crystal  space group  system  theory  calculated bandgap [eV]  lab value
α-MoO3  Pnma  sheet, 2 layers  PBE0@PBE  3.95  bulk MoO3 (Pnma): band gap 2.9 eV (direct)
InGaNAs(112̄0) surface  No. 160  3.6 Å thick film  PBEsol  1.30  -
Zr₂MoWO₁₀  No. 8  -  HSE06  1.89  -
Ba₂InBi(010) surface  No. 38  5.3 Å thick film  PBE  0.00  -
boron oxide (B₂O₃)  No. 167  nanosheet, 2L  LDA  4.72  bulk B2O3 (phase not stated): band gap 9.0 eV
InSbSe3  -  sheet  HSE06  0.62  -
Zn₃S₂Se(112̄0) surface  No. 156  7.7 Å thick film  PBE0@PBE  4.14  -
CdHgSSe  R3m  (11-20) surface, 4.3 Å film  PBE  1.54  -
calcium sulfate (CaSO₄)  No. 216  (110) face, 9.1 Å thick film  HSE06@PBE  5.76  -
SrCo₂As₂  No. 139  -  RPBE  0.00  -
In₃Ga₂P₅  No. 119  -  HSE06  1.49  -
CaPbTe₂(112̄0) surface  No. 166  9.0 Å thick film  PBE0@PBE  2.65  -